Simulation summary

| Compound | Symmetry | Case | Method | Zinc vacancy energy E_vac with the random-phase approximation (RPA) correction [eV] |
|---|---|---|---|---|
| TaRh4Zn3 | P4/mmm | neutral Zn vacancy | r2SCAN with the RPA's correction | 2.48 |